First-principles data

ordered Mg₁.₅Zn₀.₅Pd [P4/mmm] was studied in DFT-r2SCAN, where its ħω_p (intraband, unscreened) equals 7.00 eV, its minimum unscreened plasma energy over polarizations equals 6.64 eV, its lowest bulk plasmon energy equals 8.48 eV, its plasmonic quality factor −ε_1/ε_2 at 633 nm equals 1.1, its total solar absorptance of an opaque surface equals 21 % and its luminous transmittance of a 10 nm thick film equals 26 %. magnesium platinum germanide (Mg₄Pt₇Ge₆) [Im3̄m] was studied in DFT-r2SCAN, where its ħω_p (intraband, unscreened) equals 2.97 eV, its lowest bulk plasmon energy equals 18.38 eV, its total solar absorptance of an opaque surface equals 44 %, its luminous transmittance of a 10 nm thick film equals 20 % and its ⟨ε_2^inter⟩ (800–2500 nm) equals 33.